Calculated properties

compound & system & functional & remark & result \\
\hline
H at an interstitial site in amorphous In-Sn oxide (In:Sn = 9:1 at. ratio) & N = 153 atoms, sample 6, EF − E_CBM = 0, with respect to ½H2 & HSE06 (relaxed in HSE06) & a learned potential made the glass; the activation energy is too high, to judge by measurements on In-Ga-Zn oxides & E_f + Em (lowest formation energy, long-range migration barrier), q = +1 -0.36 eV \\
H at an interstitial site in amorphous Sn-Zn oxide (Sn:Zn = 1:2 at. ratio) & N = 154 atoms, sample 6, EF − E_CBM = 0, with respect to ½H2 & HSE06 & a learned potential made the glass; the activation energy is too high, to judge by measurements on In-Ga-Zn oxides & E_f + Em (lowest formation energy, long-range migration barrier), q = +1 0.33 eV \\
an O vacancy in amorphous In-Ga oxide (In:Ga = 3:1) & 180-atom sample no. 6, Fermi level at the conduction band minimum, against ½O2 & HSE06 & a learned potential made the glass; not checked against measurements; corrected for the glass's own relaxation & E_f + Em (lowest formation energy, long-range migration barrier), q = +2 2.68 eV \\
H at an interstitial site in amorphous In-Ti oxide (In:Ti = 5:1 at. ratio) & N = 155 atoms, sample 6, EF − E_CBM = 0, with respect to ½H2 & HSE06 & a learned potential made the glass; the activation energy is too high, to judge by measurements on In-Ga-Zn oxides & E_f + Em (lowest formation energy, long-range migration barrier), q = +1 0.21 eV \\
a-In-Ga-Sn-O (In:Ga:Sn = 4:1:1) containing an H_i defect & N = 155 atoms, sample 6, EF − E_CBM = 0, with respect to ½H2 & HSE06 (relaxed in HSE06) & a learned potential made the glass; the activation energy is too high, to judge by measurements on In-Ga-Zn oxides & E_f + Em (lowest formation energy, long-range migration barrier), q = +1 -0.11 eV \\
interstitial H in amorphous SnO2 & 156-atom sample no. 1, Fermi level at the conduction band minimum, against ½H2 & HISS & a learned potential made the glass; the activation energy is too high, to judge by measurements on In-Ga-Zn oxides & E_f + Em (lowest formation energy, long-range migration barrier), q = +1 -0.13 eV \\
a-In-Ga-Zn-O (In:Ga:Zn = 5:1:6) containing an H_i defect & N = 162 atoms, sample 3, EF − E_CBM = 0, with respect to ½H2 & HSE06 & a learned potential made the glass; the activation energy is too high, to judge by measurements & E_f + Em (lowest formation energy, long-range migration barrier), q = +1 -0.17 eV \\
a-In-W-Zn-O (In:W:Zn = 3:1:2) containing an H_i defect & N = 155 atoms, sample 4, EF − E_CBM = 0, with respect to ½H2 & r2SCAN & a learned potential made the glass; the activation energy is too high, to judge by measurements on In-Ga-Zn oxides & E_f + Em (lowest formation energy, long-range migration barrier), q = +1 0.40 eV \\
interstitial H in amorphous InGaZnO4 (cooling rate of 3 × 10¹² K/s) & mean over samples, Fermi level at the conduction band minimum, against ½H2 & HSE06 & a learned potential made the glass; the activation energy is too high, to judge by measurements & E_f + Em (lowest formation energy, long-range migration barrier), q = +1 0.30 eV \\
H at an interstitial site in amorphous In-W oxide (In:W = 5:1 at. ratio) & N = 165 atoms, sample 2, EF − E_CBM = 0, with respect to ½H2 & HSE06 (relaxed in HSE06) & a learned potential made the glass; the activation energy is too high, to judge by measurements on In-Ga-Zn oxides & E_f + Em (lowest formation energy, long-range migration barrier), q = +1 0.68 eV \\
interstitial H in amorphous In-Ga-Sn-Zn oxide (In:Ga:Sn:Zn = 2:1:1:2) & 145-atom sample no. 4, Fermi level at the conduction band minimum, against ½H2 & HISS & a learned potential made the glass; the activation energy is too high, to judge by measurements on In-Ga-Zn oxides & E_f + Em (lowest formation energy, long-range migration barrier), q = +1 0.53 eV \\